| formula | space group | case | functional | remark | result |
|---|---|---|---|---|---|
| As2 Mn2 O7(1 1 0) slab | C2/m | 5.2 Å film | HSE12 | not the ground state | total magnetic moment per atom 0.9 μB/atom |
| As1 B4 P2 Sb1 | Pmm2 | - | PBEsol+D3(BJ) | - | calculated largest gap near EF 0.608 eV; calculated energy separation between the highest filled and lowest empty states 0.608 eV |
| Ba-Ir-Pd-In compound BaIrPdIn₂ | P4/nmm | (1 0 0) face, 4.7 Å film | DFT (r2SCAN) | doubtful | density of states within about 0.2 eV of the Fermi energy 0.487 states/eV per atom |
| barium arsenide BaAs₃ | C2/m | - | DFT (PBEsol) | - | G_VRH 20.95 GPa; VRH-averaged elastic modulus E 53.56 GPa; Voigt-Reuss-Hill Poisson ratio ν_VRH 0.278; longitudinal sound speed in the polycrystalline material 3.504 km s⁻¹; speed of sound (shear waves, polycrystal) 1.942 km s⁻¹; Debye temperature from elastic constants 214.5 K |